Simulation summary

* Ga-substituted Nb(110) (one host atom replaced in the top layer): BEEF-vdW on rescaled rev-vdW-DF2 geometries (remark: the same calculation in rev-vdW-DF2 missed its lab check on pure metals) substitution energy (Ga taken from gaseous GaH3 minus 3/2 H2, Nb returned to solid Nb) -2.49 eV, segregation energy (from the like site 4.6 Å deep, negative if this site is favored) -0.47 eV
* 3C-GaP, copper atom occupying a gallium lattice site, charge -2, no free-carrier scattering, 1e20 defects/cm³: r2SCAN + T-matrix and Boltzmann transport (remark: this method missed its lab check on dopants that give free carriers; the defect's scattering is probably a little low; the change in the bonds probably reaches beyond the atoms calculated) lattice thermal conductivity at 200 K 130 W/(m K), lattice thermal conductivity at 400 K 61.5 W/(m K), lattice thermal conductivity at 600 K 38.6 W/(m K)
* non-crystalline In-Ga oxide of metal composition In:Ga = 1:1, O atom (bonded to 2 In and 1 Ga; 3.44 Å from the defect) at interstitial H (charge +1; as a hydroxyl; nearest metals In at 2.7 Å, In at 2.7 Å, Ga at 2.8 Å, In at 2.8 Å and In at 2.9 Å): LAK on r2SCAN geometries (remark: such values missed their lab check; a learned potential made the glass; includes a lasting rearrangement of the glass) quadrupole coupling C_Q of ¹⁷O 4.55 MHz
* reaction HF + Ti(OH)3(OHf(OH)3) → HfF(OH)3 + Ti(OH)4 in aqueous solution, undissociated molecules at 1 mol/L in pure water, no explicit solvent: ωB97M-V/SMD//B3LYP-D4 (remark: checked against only a few measurements; the continuum hydrates HF too weakly) Gibbs energy of reaction at 25 °C -40.9 kJ/mol, electronic energy of reaction -20.8 kJ/mol
* *BHF2 → *BHF + *F over Ru(0001): RPBE//rev-vdW-DF2 (remark: a reactant or product has no intact minimum) activation barrier from the adsorbed reactant 0.72 eV, energy of the transition state relative to the gas-phase reactant 0.34 eV
* SiHOC(CH3)(CHC(CH3)(O))* → acac* + SiH* on Ni/Si-terminated NiSi(111), acac: acetylacetonate: harmonic transition-state theory on r2SCAN+rVV10//rev-vdW-DF2 (remark: the same calculation in rev-vdW-DF2 missed its lab check on barriers) log10 of the forward rate constant in s⁻¹ (200 °C) 7.6, log10 of the forward rate constant in s⁻¹ (300 °C) 8.6, log10 of the forward rate constant in s⁻¹ (400 °C) 9.2, log10 of the backward rate constant in s⁻¹ (300 °C, per site at unit coverages) 0.5
* amorphous InGaZnO_x (In/Ga/Zn molar ratio 2/1/1), Ga atom (bonded to 4 O; 2.65 Å from the defect) at an O vacancy (charge +2; the missing O was bonded to 2 In and 1 Ga; nearest metals In at 2.2 Å, Ga at 2.7 Å, Zn at 2.7 Å, In at 2.7 Å and Zn at 3.0 Å): LAK on r2SCAN geometries (remark: such values missed their lab check; a learned potential made the glass) quadrupole coupling C_Q of ⁷¹Ga -27.8 MHz
* TaF3⁺ + OH⁻ channel in the electron-impact ion-pair dissociation of gas-phase TaF3(OH): PBE0-D3(BJ)//ωB97X-D3(BJ) (remark: not checked against measurements) thermochemical threshold energy at 0 K 11.27 eV